First-principles data

Calculations on the cubic Co2FeSi (100)/orthorhombic SiS2 (010) interface with r²SCAN+rVV10 (remark: this method failed a lab check: work of separation) yield an ideal work of separation of 2.13 J m-2.

Calculations on the hexagonal Tm (10-10)/tetragonal Nb5Se4 (110) interface with r²SCAN+rVV10 yield an ideal work of separation of 2.05 J m-2, a shortest interatomic distance across the interface of 2.62 Å and a contact potential difference of -0.19 eV.